[RPBE] cubic Au (gold) (space group Fm-3m), exchange of a solute Ga atom with a neighboring Au vacancy, 2.92 Å jump with fractional vector 0, 0.5, 0.5 (remark: not checked against measurements): energy barrier = 0.10 eV
[RPBE] tetragonal Ta2Si (ditantalum silicide) (space group I4/mcm), hop of a host Ta atom into an adjacent Ta vacancy, 3.26 Å jump with fractional vector 0.5, 0.17, 0 (remark: not checked against measurements): energy barrier = 4.25 eV
[RPBE] Mo5Si3 (space group I4/mcm), jump of one host Mo atom into a neighboring Mo vacancy, 2.86 Å jump with fractional vector 0, 0.15, -0.5, from the 16k Mo site to an equivalent one (remark: not checked against measurements): energy barrier = 2.69 eV
[r²SCAN] Ru (space group P63/mmc), jump of one solute Ta atom into a neighboring Ru vacancy, 2.64 Å jump with fractional vector 0.33, 0.67, 0.5 (remark: not checked against measurements): energy barrier = 1.20 eV
[r²SCAN] orthorhombic Cu3Al intermetallic (space group Pmmn), hop of a host Cu atom into an adjacent Cu vacancy, 2.57 Å jump with fractional vector 0, -0.25, 0.5, from the 2b Cu site to the 4e Cu site, with the a axis shorter than b (remark: not checked against measurements): energy barrier = 0.69 eV, energy barrier of the reverse jump = 0.75 eV
[r²SCAN] orthorhombic HfAl intermetallic (space group Cmcm), hop of a host Al atom into an adjacent Al vacancy, 2.62 Å jump with fractional vector 0, 0.14, 0.5 (remark: not checked against measurements): energy barrier = 1.05 eV
[GGA-PBEsol] cubic Mo (molybdenum) (space group Im-3m), exchange of a solute Pd atom with a neighboring Mo vacancy, 2.73 Å jump with fractional vector 0.5, 0.5, 0.5 (remark: not checked against measurements): energy barrier = 0.74 eV
[GGA-PBEsol] Ir (space group Fm-3m), jump of one solute Rh atom into a neighboring Ir vacancy, 2.72 Å jump with fractional vector 0, 0.5, 0.5 (remark: not checked against measurements): energy barrier = 2.32 eV
[r²SCAN] cubic Cu (copper) (space group Fm-3m), exchange of a solute Ni atom with a neighboring Cu vacancy, 2.53 Å jump with fractional vector 0, 0.5, 0.5 (remark: not checked against measurements): energy barrier = 1.02 eV
[r²SCAN] tetragonal W5Si3 (pentatungsten trisilicide) (space group I4/mcm), hop of a host W atom into an adjacent W vacancy, 3.02 Å jump with fractional vector 0.08, 0.28, -0.25, from the 16k W site to the 4b W site (remark: not checked against measurements): energy barrier = 3.95 eV, energy barrier of the reverse jump = 3.19 eV
[GGA-PBEsol] Nb (space group Im-3m), jump of one solute Sn atom into a neighboring Nb vacancy, 2.86 Å jump with fractional vector 0.5, 0.5, 0.5 (remark: not checked against measurements): energy barrier = 0.77 eV